## Nb4AlN3 (P63/mmc)
r2SCAN-L results
near-Fermi-level density of states (DOS, window half-width ≈ 0.4 eV): 0.460 states/eV per atom

## HfNbS4 (P-3m1, no. 164), +2.4% uniaxial strain along [1-100], other dimensions held
HSE results
near-Fermi-level density of states (DOS, window half-width ≈ 0.4 eV): 0.296 states/eV per atom

## ZrNbSe3Te (Pm, no. 6), +1.5% biaxial strain in the (001) plane
optB88-vdW results
near-Fermi-level density of states (DOS, window half-width ≈ 0.4 eV): 0.558 states/eV per atom

## MgZr2ScRu2 (P4/mmm)
r²SCAN results
near-Fermi-level density of states (DOS, window half-width ≈ 0.4 eV): 0.526 states/eV per atom
energy relative to the I4mm ordering: 8.947 meV/atom

## Ca5Ga2P4 (Cmce)
GGA-PBEsol results
near-Fermi-level density of states (DOS, window half-width ≈ 0.4 eV): 0.203 states/eV per atom

## ordered In0.625Ga0.375P (C2/m, no. 12)
DFT-LDA results
near-Fermi-level density of states (DOS, window half-width ≈ 0.4 eV): 0.462 states/eV per atom

## TaNb2Ni2Al7 (Cm, no. 8), at 4 GPa
AM05 results
near-Fermi-level density of states (DOS, window half-width ≈ 0.4 eV): 0.598 states/eV per atom

## Li3CdSc8Ni4 (I4/mmm, no. 139)
r²SCAN results
near-Fermi-level density of states (DOS, window half-width ≈ 0.4 eV): 0.735 states/eV per atom

## Sc5Ge3 (P6_3/mcm, no. 193), +2.4% uniaxial strain along [1-100]
HISS results
near-Fermi-level density of states (DOS, window half-width ≈ 0.4 eV): 0.401 states/eV per atom
elastic strain energy: 7.248 meV/atom
stress along the uniaxial loading direction (positive for tension): 4.749 GPa

## VMoP2 (P3m1, no. 156)
MS2 results
near-Fermi-level density of states (DOS, window half-width ≈ 0.4 eV): 0.496 states/eV per atom

## C12H10AgN12 (P-1, no. 2)
HSE06+D3(BJ) results
near-Fermi-level density of states (DOS, window half-width ≈ 0.4 eV): 0.079 states/eV per atom

## Zr2W3TiC6 (P4mm)
r2SCAN-L results
near-Fermi-level density of states (DOS, window half-width ≈ 0.4 eV): 0.390 states/eV per atom

## TiVMn2S8 (P-1, no. 2), P-1 order with 67% unlike pairs
rVV10 results
near-Fermi-level density of states (DOS, window half-width ≈ 0.4 eV): 0.492 states/eV per atom
near-EF spin polarization: 16.89 %
largest atomic spin magnetic moment: 2.780 Bohr magnetons

## AgFeSnSe4 (Imma, no. 74), +2% biaxial strain in the (001) plane
TM results
near-Fermi-level density of states (DOS, window half-width ≈ 0.4 eV): 0.394 states/eV per atom
near-EF spin polarization: -38.36 %
largest atomic spin magnetic moment: 1.021 Bohr magnetons

## BaPtSi (P2_13, no. 198), on the lattice of BaRhSi
GGA-PBEsol results
near-Fermi-level density of states (DOS, window half-width ≈ 0.4 eV): 0.294 states/eV per atom

## In4Al2NSb5 (Pm, no. 6)
PBEsol+D3(BJ) results
near-Fermi-level density of states (DOS, window half-width ≈ 0.4 eV): 0.168 states/eV per atom